{"formula": "the reaction Ru(C2H5)Cp(CO)2* → Ru(C2H5)Cp(CO)* + CO* on Ru(0001)", "xc": "rev-vdW-DF2", "d(Ru–C) at the transition state for the bond being cleaved [Å]": 2.33, "imaginary frequency of the transition state (magnitude, rigid slab) [1/cm]": 65, "Q_ads^TS (Bader, net) [e]": -0.64, "ZPE difference between transition state and initial state [eV]": -0.04}